{"formula": "HfTi2NiPd3As4", "sg": "No. 6", "xc": "r²SCAN", "EFG tensor eigenvalue Vzz for Hf [×10²¹ V/m²]": -9.35, "Hf-site field-gradient asymmetry parameter": 0.98, "Hf quadrupolar coupling constant CQ (absolute value) [MHz]": 762, "highest nuclear quadrupole resonance frequency of hafnium [MHz]": 146, "EFG tensor eigenvalue Vzz for Ni [×10²¹ V/m²]": 1.05, "Ni-site field-gradient asymmetry parameter": 0.06}
{"formula": "lutetium iron aluminum germanide Lu2FeAl4Ge2", "sg": "No. 139", "xc": "r²SCAN", "EFG tensor eigenvalue Vzz for Lu [×10²¹ V/m²]": -0.35, "Lu-site field-gradient asymmetry parameter": 0.21, "Lu quadrupolar coupling constant CQ (absolute value) [MHz]": 29.2, "highest nuclear quadrupole resonance frequency of lutetium [MHz]": 6.22, "EFG tensor eigenvalue Vzz for Fe [×10²¹ V/m²]": 4.22, "Fe-site field-gradient asymmetry parameter": 0.05}
{"formula": "CsGdCdSe3", "sg": "Cmcm", "xc": "r²SCAN+rVV10", "EFG tensor eigenvalue Vzz for Cs [×10²¹ V/m²]": 4.82, "Cs-site field-gradient asymmetry parameter": 0.18, "Cs quadrupolar coupling constant CQ (absolute value) [MHz]": 0.399, "highest nuclear quadrupole resonance frequency of cesium [MHz]": 0.085, "EFG tensor eigenvalue Vzz for Gd [×10²¹ V/m²]": 7.38, "Gd-site field-gradient asymmetry parameter": 0.47}
{"formula": "Au2SnAs", "sg": "R-3m", "xc": "r²SCAN", "EFG tensor eigenvalue Vzz for Sn [×10²¹ V/m²]": -0.34, "Sn-site field-gradient asymmetry parameter": 0.00, "EFG tensor eigenvalue Vzz for As [×10²¹ V/m²]": -0.01}
{"formula": "Ca2Ga3Sn", "sg": "Cm", "xc": "r²SCAN", "EFG tensor eigenvalue Vzz for Sn [×10²¹ V/m²]": 7.48, "Sn-site field-gradient asymmetry parameter": 0.41}
{"formula": "Ag6SbAsS6", "sg": "R3", "xc": "r²SCAN", "EFG tensor eigenvalue Vzz for Sb [×10²¹ V/m²]": -23.0, "Sb-site field-gradient asymmetry parameter": 0.00, "Sb quadrupolar coupling constant CQ (absolute value) [MHz]": 301, "highest nuclear quadrupole resonance frequency of antimony [MHz]": 90.4, "EFG tensor eigenvalue Vzz for As [×10²¹ V/m²]": -17.2, "As-site field-gradient asymmetry parameter": 0.00}
{"formula": "V4C2SbS", "sg": "P-6m2", "xc": "r²SCAN", "EFG tensor eigenvalue Vzz for S [×10²¹ V/m²]": 1.68, "S-site field-gradient asymmetry parameter": 0.00, "S quadrupolar coupling constant CQ (absolute value) [MHz]": 2.82, "highest nuclear quadrupole resonance frequency of sulfur [MHz]": 1.41}
{"formula": "K2CaCoF6", "sg": "P2/m", "xc": "r²SCAN+U", "EFG tensor eigenvalue Vzz for Ca [×10²¹ V/m²]": -1.85, "Ca-site field-gradient asymmetry parameter": 0.04, "Ca quadrupolar coupling constant CQ (absolute value) [MHz]": 1.83, "highest nuclear quadrupole resonance frequency of calcium [MHz]": 0.391, "EFG tensor eigenvalue Vzz for Co [×10²¹ V/m²]": 9.41, "Co-site field-gradient asymmetry parameter": 0.20}